First-principles data

Formula  Symmetry  Theory  Remark  Theoretical density [g/cc]
TaMnCo  Imma  r²SCAN  -  12.2
langbeinite-type thallium cadmium sulfate  -  r²SCAN  -  5.43
Ag3Au3Al2  Pmmm  r²SCAN  elastically unstable  12
K3Mo2Br9  P63/m  r2SCAN+U+rVV10  elastically unstable  3.90
BaSrCa3  Cmcm  r²SCAN  -  2.31
Y2Mn5Co12  R-3m  r²SCAN  -  7.52
NiTiMoO6  P42nm  r2SCAN+U  -  5.19
MgHfSe3  Cmc21  r2SCAN+rVV10  elastically unstable  5.98
TbB3O6 (terbium metaborate)  C2/c  r²SCAN  -  4.97
LaNi2Al2  P4/nmm  r²SCAN  -  5.85
Yb3InC  Pm-3m  r²SCAN  -  9.19
Ca2Au5Si  I4mm  r²SCAN  elastically unstable  9.77
LaCr(AsO4)2  P-3m1  r2SCAN+U  -  4.66
Zr5Pt3  P63/mcm  r²SCAN  -  10.9
C4H6CuN3  I-42d  r2SCAN+rVV10  -  2.17
Sr2NiGa7  P-4m2  r²SCAN  -  6.02
SrP2S6  C2/c  r2SCAN+rVV10  elastically unstable  2.58
PdIrTe6  R-3  r2SCAN+rVV10  -  8.74
scheelite-type dysprosium niobate  -  r²SCAN  elastically unstable  7.18
AgAuSn2Se4  Fmm2  r2SCAN+rVV10  -  6.60
Y2Rh3GaGe4  P-4m2  r²SCAN  -  7.88
LaAuZn2  F-43m  r²SCAN  elastically unstable  9.20
Th5Bi3  P63/mcm  r2SCAN+rVV10  -  11.7
Ca2Zn4Ge3Si  P-4m2  r²SCAN  -  5.20
Sc6IrSn2  P-62m  r²SCAN  -  5.72
MnCoZnGa  I-42m  r²SCAN  -  8.05
La2NiPt4Sn3  P-4m2  r²SCAN  -  11.3
C30H30O6S2  C2  r2SCAN+rVV10  -  1.44
Ba2CuAs3  Fmmm  r2SCAN+rVV10  -  5.79
La2Pd4CuSn3  P-4m2  r²SCAN  -  8.56
AgAu2Zn6  C2/m  r²SCAN  elastically unstable  10.9
Zr4C2S  R-3m  r²SCAN  -  6.10